Simulation summary

Within PBEsol + Boltzmann transport with a constant relaxation time, WRh3 in P63/mmc (r2SCAN structure) (remark: the same calculation in r2SCAN missed its lab check on Hall coefficients for a constant mean free path) is found to have an ordinary R<sub>H</sub> at 295 K (H ∥ a, low-field limit, negative if electron-like) of 3.40 ×10⁻¹⁰ m³/C, a low-field ordinary Hall coefficient R<sub>H</sub> at 295 K for B ∥ c of 8.47 ×10⁻¹⁰ m³/C and a direction-averaged ordinary low-field Hall coefficient R<sub>H</sub> at 295 K (negative for electrons) of 5.09 ×10⁻¹⁰ m³/C.
the substitution of H<sub>2</sub>PO<sub>4</sub>⁻ for H<sub>2</sub>O in aqueous [In(H<sub>2</sub>O)<sub>6</sub>]³⁺ to form [In(H<sub>2</sub>PO<sub>4</sub>)(H<sub>2</sub>O)<sub>5</sub>]²⁺ (ligand, in any protonation state: phosphate) was studied in PBE0-D3(BJ)/SMD//B3LYP-D4 with no outer waters (remark: the same calculation in ωB97M-V/SMD missed its lab check; the method's mean absolute error on like measurements is 8.8 log units), where its log10 of the stability constant at 25 °C equals 10.0.